Formula & Symmetry & Method & Modulus of rigidity (G) [GPa] & Tensile modulus [GPa] \\
\hline
Co$_2$MoNb$_3$Ni$_2$Si$_4$ & Pm & r²SCAN & 125 & 316 \\
BaSrC3 & P21/m & r²SCAN & 23 & 61 \\
ErCuO$_2$ (erbium copper oxide) & R$\bar{3}$m & r²SCAN & 38 & 106 \\
Th4Co5AlSi14 & I4 & r²SCAN & 70 & 178 \\
RbAl2Hf2N5 & P-3m1 & r2SCAN+rVV10 & 92 & 231 \\
Mn$_6$O$_{30}$Si$_{11}$V & P1 & r2SCAN+U & 71 & 181 \\
Mo$_3$P (molybdenum phosphide) & I$\bar{4}$2m & r2SCAN+rVV10 & 110 & 292 \\
GdHg$_{24}$Mg$_7$SbTe$_{31}$ & R3m & r2SCAN+rVV10 & 13 & 35 \\